Computed values

| formula | space group | method | elastic constant (C11) [GPa] | elastic constant (C12) [GPa] | elastic constant (C13) [GPa] | elastic constant (C33) [GPa] | elastic constant (C44) [GPa] | elastic constant (C66) [GPa] |
|---|---|---|---|---|---|---|---|---|
| La2Ni3PdP4 | P-4m2 | r2SCAN meta-GGA | 213 | 98.0 | 96.7 | 225 | 87.4 | 54.6 |